Simulation summary

indium gallium oxide (amorphous, 1 In per 2 Ga), O atom (bonded to 3 Ga; 2.76 Å from the defect) at interstitial H (charge -1; as H on metal; nearest metals Ga at 1.8 Å, In at 2.0 Å, In at 2.1 Å, Ga at 3.0 Å and Ga at 3.6 Å); HSE06 on r2SCAN geometries (remark: such values missed their lab check; a learned potential made the glass; usually not the lowest form at this charge); ¹⁷O quadrupole coupling constant (C_Q): 6.05 MHz
amorphous mixed oxide of indium, gallium and zinc in the atomic proportions 3:2:1, O atom (bonded to 2 In and 2 Ga at 1.84 to 2.26 Å), defect-free quenched configuration #3; r²SCAN (remark: such values missed their lab check; a learned potential made the glass); ¹⁷O quadrupole coupling constant (C_Q): -2.11 MHz; ηQ: 0.39
amorphous In-Ga oxide (In:Ga = 1:5), O atom (bonded to 3 Ga at 1.91 to 1.95 Å), defect-free, quenched sample 8; r²SCAN (remark: such values missed their lab check; a learned potential made the glass); ¹⁷O quadrupole coupling constant (C_Q): 6.04 MHz; ηQ: 0.49
amorphous mixed oxide of indium, gallium and zinc in the atomic proportions 3:1:1, O atom (bonded to 3 In and 1 Zn; 2.97 Å from the defect) at an O vacancy (charge 0; the missing O was bonded to 2 In and 1 Ga; nearest metals In at 1.4 Å, Ga at 1.8 Å, In at 2.9 Å, In at 3.3 Å and Zn at 3.5 Å); r²SCAN (remark: such values missed their lab check; a learned potential made the glass; includes a lasting rearrangement of the glass); ¹⁷O quadrupole coupling constant (C_Q): -3.64 MHz; ηQ: 0.88
amorphous mixed oxide of indium, gallium and zinc in the atomic proportions 2:1:3, O atom (bonded to 2 In and 1 Zn; 3.83 Å from the defect) at an O vacancy holding one H (charge +1; as H on metal; the missing O was bonded to 3 In; nearest metals In at 2.1 Å, In at 2.2 Å, In at 2.6 Å, Ga at 2.7 Å and Ga at 3.2 Å); LAK on r2SCAN geometries (remark: such values missed their lab check; a learned potential made the glass); ¹⁷O quadrupole coupling constant (C_Q): 4.22 MHz
amorphous Ga2O3, O atom (bonded to 3 Ga; 3.68 Å from the defect) at interstitial H (charge -1; as H on metal; nearest metals Ga at 1.6 Å, Ga at 2.0 Å, Ga at 2.7 Å, Ga at 2.9 Å and Ga at 2.9 Å); HSE06 on r2SCAN geometries (remark: such values missed their lab check; a learned potential made the glass; usually not the lowest form at this charge); ¹⁷O quadrupole coupling constant (C_Q): 6.04 MHz
amorphous mixed oxide of indium, gallium and zinc in the atomic proportions 1:3:6, O atom (bonded to 1 In and 2 Ga; to 1 In, 2 Ga and 1 Zn without the defect; 3.69 Å from the defect) at interstitial H (charge +1; as a hydroxyl; nearest metals Zn at 2.3 Å, Zn at 2.4 Å, Zn at 2.5 Å, Zn at 2.6 Å and In at 2.8 Å); LAK on r2SCAN geometries (remark: such values missed their lab check; a learned potential made the glass; includes a lasting rearrangement of the glass); ¹⁷O quadrupole coupling constant (C_Q): 4.17 MHz
indium zinc oxide (amorphous, 5 In per 1 Zn), O atom (bonded to 3 In and 1 Zn; 3.01 Å from the defect) at an O vacancy holding two H (charge 0; as two H on metals; the missing O was bonded to 2 In and 1 Zn; nearest metals Zn at 2.0 Å, In at 2.2 Å, In at 2.5 Å, Zn at 2.7 Å and In at 3.5 Å); HSE06 on r2SCAN geometries (remark: such values missed their lab check; a learned potential made the glass; includes a lasting rearrangement of the glass); ¹⁷O quadrupole coupling constant (C_Q): 3.99 MHz